rhombohedral PtF₃ (R3̄c) was studied in PBEsol, where its cell volume per atom equals 13.9 Å3/atom.

cubic Zn₆Zr (Fm3̄m) was studied in AM05, where its cell volume per atom equals 17.8 Å3/atom.

Within HSE06+D3(BJ), TiZr2Se3S3 (P1) (on the lattice of HfZr2Se3S3) is found to have a calculated band gap of 0.83 eV.

orthorhombic ScGdO₃ (Pnma) (uniaxially strained by +3% along [100]) was studied in B1WC, where its calculated band gap equals 5.60 eV.

tetragonal PbMgCs₂Te₄ (I4̄2m) was studied in rMS-RPBEl, where its electron effective mass equals 0.74 m0.

cubic ordered SrS₀.₇₅Se₀.₂₅ (Pm3̄m) was studied in r2SCAN, where its mass per unit volume equals 3.831 g/cm^3, its mean nearest-neighbour (NN) spacing equals 3.054 Å, its length of lattice vector a equals 6.107 Å and its mean Sr-site bond distance (CN = 6) equals 3.054 Å.

hexagonal PtRhTa (P6₃/mmc) was studied in OFR2, where its cell volume per atom equals 15.4 Å3/atom.

Ga3BNSb3 (Cm) was studied in HSE06, where its enthalpy of formation equals 0.15 eV/atom.

Ga2AlPTe3 (Cm) was studied in r2SCAN, where its cell volume per atom equals 27.9 Å3/atom.

Within r2SCAN, tetragonal HgNi₂FeN (P4/mmm) is found to have a magnetic moment of 0.56 μB per atom.

Within r2SCAN+rVV10, cubic Ni₂Ta (Fd3̄m) is found to have an enthalpy of formation of -0.22 eV/atom.

trigonal Ga₂InN₂As (P3m1) was studied in HSE06, where its mean density of states in a window of roughly ±0.2 eV centred on EF equals 0.070 states/eV per atom.

Within PET-OMat-S (machine-learned potential), cubic Zn₄YCa (F4̄3m) is found to have a B0 of 57 GPa.

Within PBEsol, hexagonal CuTi₃Zr₃Se₂ (P6̄2m) is found to have an enthalpy of formation of -0.75 eV/atom.

Within optB88-vdW, hexagonal CuLuO₂ (P6₃/mmc) is found to have a cell volume per atom of 14.9 Å3/atom.

Within LDA, cubic RhIrNb₆ (Pm3̄) is found to have a mean density of states in a window of roughly ±0.4 eV centred on EF of 0.833 states/eV per atom and a Nb₃Rh–Nb₃Ir mixing energy (Pm3̄n endmembers as reference) of 0.075 meV atom⁻¹.

orthorhombic NbBiO₄ (Cmc2₁) was studied in r2SCAN, where its enthalpy of formation equals -2.28 eV/atom.

monoclinic Hf₂La₂O₇ (C2/m) was studied in HSE06, where its cell volume per atom equals 18.0 Å3/atom.

Within PBEsol, orthorhombic Ca₄TeSeF₄ (Cmmm) (remark: doubtful: it relaxed to a cell whose proportions differ from the given one's by over 8%) is found to have a polycrystalline longitudinal sound velocity of 4.978 km/s, a polycrystalline transverse sound velocity of 2.686 km/s and a ΘD (elastic) of 339.8 K.

Within PBEsol, rhombohedral Al₄In₃Sb₇ (R3m) is found to have a direction-averaged hole mass mh (harmonic mean) of 0.092 m0, a modulus of rigidity (Hill average) of 25.10 GPa, a Young's modulus E in the Hill approximation of 64.25 GPa, an elastic constant C11 of 86.45 GPa and an elastic constant C12 of 31.86 GPa.

tetragonal SnZn₂Sc₃ (P4/mmm) was studied in SevenNet-0 (machine-learned potential), where its lowest optical-branch frequency at the BZ center (negative for an imaginary mode) equals 58.38 1/cm.

hexagonal AgYAs (P6₃/mmc) was studied in HSE06 (remark: without LO-TO splitting), where its highest optical phonon frequency at Γ equals 203 1/cm.

Within PBEsol+DMFT, cubic GaRhRuTa (F4̄3m) (same cell size and shape as ZrRuRhGa) is found to have a highest long-lived on-site d-electron moment in the paramagnetic (PM) phase of 0.167 μB, a largest instantaneous d-electron local moment of 1.489 μB and a QP mass enhancement of 1.159.

Within B3PW91, AlNbO4 (F-43m) (on the lattice of AlVO4) is found to have a calculated smallest valence-to-conduction band gap at the same k-point of 7.330 eV.